First-principles data

Calculations on YCo$_{3}$O$_{6}$ (No. 12) with r²SCAN with HSE06 band edges (remark: only lower bounds) yield a p-type doping limit above the VBM of 0.46 eV and a depth of the n-type pinning level below E$_{C}$ of 1.23 eV.
With r²SCAN with HSE06 band edges, we obtain for copper-site magnesium (Mg$_{\mathrm{Cu}}$) in CuBSeS (No. 9) (in the growth that favours it most) a ΔE$_{f}$(q = +1) with the Fermi energy at the VBM of 0.63 eV and a ΔE$_{f}$(q = -1) with the Fermi energy at the VBM of 4.51 eV.
Calculations on a strontium-on-scandium antisite (Sr$_{\mathrm{Sc}}$) in SrSc$_{2}$F$_{8}$ (No. 12) with HSE06 (remark: further charges may be stable) yield a (0/-) defect level above the top of the valence band of 1.10 eV and a (0/-) defect level below the bottom of the conduction band of 7.00 eV.
With r²SCAN with HSE06 band edges, we obtain for a lithium-site vacancy (V$_{\mathrm{Li}}$) in LiTlNd$_{2}$Mo$_{4}$O$_{16}$ (No. 15) (in the growth that favours it most) (remark: further charges may be stable) a defect formation energy with E$_{F}$ halfway between the VBM and CBM of 0.42 eV.
With PBE0, we obtain for a defect pair of oxygen-site carbon and a potassium interstitial defect (C$_{\mathrm{O}}$–K$_{\mathrm{i}}$) in α-quartz SiO$_{2}$ a binding energy E$_{b}$ for C$_{\mathrm{O}}$ (q = 0) + K$_{\mathrm{i}}$ (q = +1) → (C$_{\mathrm{O}}$-K$_{\mathrm{i}}$) (q = +1) (positive means attraction) of 0.22 eV, a binding energy E$_{b}$ for C$_{\mathrm{O}}$ (q = -1) + K$_{\mathrm{i}}$ (q = +1) → (C$_{\mathrm{O}}$-K$_{\mathrm{i}}$) (q = 0) (positive means attraction) of 1.92 eV and a binding energy E$_{b}$ for C$_{\mathrm{O}}$ (q = -2) + K$_{\mathrm{i}}$ (q = +1) → (C$_{\mathrm{O}}$-K$_{\mathrm{i}}$) (q = -1) (positive means attraction) of 3.41 eV.
Calculations on zirconium-site niobium (Nb$_{\mathrm{Zr}}$) in ordered Hf$_{0.25}$Zr$_{0.75}$O$_{2}$ (No. 1) (site 1a at 0.53 1.0 0.5) with DD-RSH-CAM yield an emission FWHM at room temperature for hole capture in charge state 0 of 0.72 eV.
With HSE06, we obtain for N on S's site in Bi3In5S12 (C2/m) (site 4i at 0.19 0 0.35) (remark: further charges may be stable) a (3+/-) defect level above the top of the valence band of 0.85 eV and a (3+/-) defect level below the bottom of the conduction band of 1.24 eV.
Calculations on the (1 0 $\bar{1}$) facet of α-Zr$_{2}$O(PO$_{4}$)$_{2}$ (ZrO$_{3}$ termination above O) with r²SCAN yield a surface relaxation Δz of the outer Zr atoms (relative to the slab center, outward positive) of -0.38 angstrom.
With r²SCAN+rVV10 with HSE06 band edges, we obtain for praseodymium on the antimony site in tetradymite-type Sb2Te2Se (in the growth that favours it most) a ΔE$_{f}$(q = 0) with the Fermi energy at the VBM of 0.89 eV.
With r²SCAN+rVV10, we obtain for the (0 0 1) facet of Ba$_{3}$P$_{2}$ (No. 122) (2 Ba termination above 2 P) an average surface stress (f$_{xx}$ + f$_{yy}$)/2 (positive in tension) of 0.3 N/m.
With HSE06, we obtain for the (0 0 1) facet of AgOCN (No. 11) (O termination above C and N, from the bulk band edges) an electron affinity of 3.89 eV.
With r²SCAN with HSE06 band edges, we obtain for gallium-site silicon (Si$_{\mathrm{Ga}}$) in ordered Ga$_{0.25}$Al$_{0.75}$N (No. 215) a (+/0) defect level above the top of the valence band of 4.53 eV and a (+/0) defect level below the bottom of the conduction band of 0.10 eV.
Calculations on C16H34Cu2N8O2PtS4 (P-1) with r²SCAN+rVV10 yield a NN H–O separation of 0.97 angstrom, a NN H–C separation of 1.09 angstrom, a NN N–C separation of 1.17 angstrom, a NN C–S separation of 1.66 angstrom, a NN Cu–O separation of 1.93 angstrom and a NN Pt–S separation of 2.33 angstrom.
With r²SCAN with HSE06 band edges, we obtain for zinc-site magnesium (Mg$_{\mathrm{Zn}}$) in α-ZnP$_{2}$O$_{6}$ (No. 15) (in the growth that favours it most) (remark: Its formation energy is below zero at every Fermi level, so either the crystal takes up this defect in bulk, or a competing phase that would limit it isn't listed) a ΔE$_{f}$(q = 0) with the Fermi energy at the VBM of -0.13 eV.
Calculations on a random alloy of Zn2MoO4(Se0.7Te0.3O3) (P21) with r²SCAN yield a volume of 14.0 Å³ per atom.
Calculations on cerium-site gadolinium (Gd$_{\mathrm{Ce}}$) in CeHf$_{3}$O$_{8}$ (No. 1) with HSE06 (remark: 4f levels left out) yield a (+/-) defect level above the top of the valence band of 0.90 eV and a (+/-) defect level below the bottom of the conduction band of 2.76 eV.